Computed values

Compound	Case	Method	Remark	Result
monoclinic hafnia	H$_\text{i}$-Sn$_\text{Hf}$ complex, total magnetic moment 1 μB for q = 0 and 0 μB for q = -1, metastable configuration at q = 0	DD-r2SCAN	one charge is never the lowest (negative U); it has rearranged away from the named sites; the host also self-traps holes; such values missed their lab check	vertical emission energy for radiative capture of a hole by the defect in charge state -1 1.43 eV; vertical optical ionization energy, hole to the valence band, initial charge state 0 5.12 eV
amorphous Ga-Zn oxide (Ga:Zn = 2:1)	O atom (bonded to 3 Ga; 3.50 Å from the defect) at an O vacancy (charge 0; the missing O was bonded to 2 Ga and 2 Zn; nearest metals Zn at 2.1 Å, Ga at 2.2 Å, Ga at 2.2 Å, Zn at 2.3 Å and Ga at 3.5 Å)	r²SCAN	such values missed their lab check; a learned potential made the glass	C_Q(¹⁷O) 6.41 MHz; EFG asymmetry parameter η 0.13
sixfold-coordinated site on ScF$_3$(100)	reaction Sc* + 3 F* + PMe3(g) → Sc vacancy + ScF3(PMe3)(g) at a top Sc atom (originally bonded to 6 F), 1.62 nm² slab cell	r2SCAN+rVV10	not checked against measurements; includes a rearrangement of the surface; the vacancy's form may be peculiar to r2SCAN+rVV10	overall ΔE per removed atom 3.20 eV
pristine Cu(111) slab	band of the N-C stretch of C bonded to two C and N (mixed with the C-C stretch of CH bonded to two C; one mode per cell) at the reacting site after the step aniline → NHPh* + H* (aniline dissociates at a bond to H), 0.9 nm² per periodic cell	rev-vdW-DF2	the product may have lower forms	average interatomic distance in the bonds that stretch 1.415 Å
Ru-for-Ni substitution at the NiAl(110)‖bilayer-graphene coincidence interface	solute density one per 1.04 nm², 9:20 coincidence cell, 30° rotation, graphene strained by 0.8% and -1.2%	RPBE+D4	not checked against measurements; an idealized interface, with no sites tried inside the graphene	lowest segregation energy, referenced to a substitutional site in bulk NiAl (negative values favour segregation) 0.08 eV
otherwise clean pseudomorphic Si$_{0.5}$Ge$_{0.5}$(001)-2×1 on Si (−2.0% in-plane strain)	reaction GaCH3* → Ga* + CH3* (decomposition of an adsorbed fragment; the group's CH3 moves to a surface Ge atom that is two bonds from its site) bridging the two atoms of one dimer (Si and Si), in-plane supercell area 2.36 nm²	r2SCAN+rVV10	one random arrangement of the alloy; the initial surface has a lower form; the surface rearranged as it relaxed	zero-point vibrational contribution to the energy of reaction 0.02 eV
amorphous In-Ga-Zn-O (In:Ga:Zn = 3:2:1)	Ga atom (bonded to 4 O; 3.90 Å from the defect) at interstitial H (charge -1; as H on metal; nearest metals In at 1.8 Å, In at 2.2 Å, Zn at 2.8 Å, In at 3.2 Å and Ga at 3.4 Å)	HSE06 on r2SCAN geometries	such values missed their lab check; a learned potential made the glass; usually not the lowest form at this charge	C_Q(⁷¹Ga) 7.6 MHz
aqueous GeH$_2$(SiH$_3$)-SiH$_3$ + OH⁻ reaction (Ge–Si cleavage, SiGe cluster model)	1 extra explicit H2O, 1 M etchant, direct path, no adduct	LC-ωPBE-D3(BJ)/SMD//B3LYP-D4	this method missed its lab check; with so few waters the separated reactants lie too high, so the etchant seems too reactive	relative Gibbs energy of the pre-reactive complex (25 °C, separated reactants as zero) 27.4 kJ/mol; free energy of TS1 (forming Ge-O, breaking Ge-Si) relative to isolated reactants at 25 °C 96.4 kJ/mol; relative free energy of the post-cleavage intermediate carrying a new group on its center (25 °C, sum of isolated reactants set to zero) 91.5 kJ/mol; free energy of the hydrogen-transfer transition state TS2 with respect to the isolated reactants at 25 °C 105.6 kJ/mol; ΔG of the product complex vs. separated reactants (25 °C) 31.8 kJ/mol
Hf$_{0.5}$Zr$_{0.5}$O$_2$ with the monoclinic P21/c structure and dual cation substitution by Si (6.25%) and Ce (6.25%)	zero stress, one Hf$_{14}$Zr$_{14}$Si$_2$Ce$_2$O$_{64}$ special quasirandom structure (SQS)	LDA	not checked against measurements; the monoclinic phase is strongly distorted	energy above the polar orthorhombic phase (Pca2_1) -31.8 meV per formula unit
H-terminated Ge(111) (one H per surface Ge atom)	etch step (*Ge)3GeH + NF2(g) → (*Ge)3Ge• + NHF2(g) (NF2• taking H), A$_{cell}$ = 1.25 nm²	HSE06-D3(BJ)//r2SCAN+rVV10	this method missed its lab check on barriers; semilocal DFT tends to lower or remove radicals' barriers	activation barrier relative to the adsorbed reactants 0.35 eV; transition-state energy relative to the separated reactants 0.26 eV; reverse activation energy relative to the adsorbed products 0.61 eV; maximum energy increase from any state to any later state along the reaction path, counting desorption 0.35 eV
amorphous In-Ga oxide (In:Ga = 1:1)	Ga atom (bonded to 5 O at 1.84 to 2.02 Å), defect-free, quenched sample 5	HSE06 on r2SCAN geometries	such values missed their lab check; a learned potential made the glass; the sign means little, as η is near 1	C_Q(⁷¹Ga) -9.2 MHz
Si_Hf near the o-Hf$_{0.5}$Zr$_{0.5}$O$_2$(100)/a-SiO$_2$ interface	6.3 Å from interface 1 on the orthorhombic Hf$_{0.5}$Zr$_{0.5}$O$_2$ side, site coordinated by 7 O	HSE	one site in one model	M$_{tot}$ (spin) for charge state +1 1 μB; nearest-neighbor distance of the Si atom, to O, charge state +1 1.618 Å; atomic charge of Si in the intrinsic atomic orbital basis, charge state +1 1.70 e; largest Hirshfeld-projected spin on any one atom, an O atom, charge state +1 0.63 μB